First-principles data

## ordered CuTe₀.₅Se₀.₅ (space group No. 115)
r²SCAN results
formation energy: -0.13 eV per atom

## K2Pd(CN)4 (space group P-1)
HSE results
static dielectric constant: 3.7

## Cl1 H2 Lu1 O2 (space group No. 11)
HSE results
calculated least direct gap: 6.38 eV

## Ba1 Zn2 (space group No. 227)
r2SCAN+rVV10 results
density: 6.06 g/cm³
cohesive energy: 1.96 eV/atom
states at Fermi level: 1.193 per eV per atom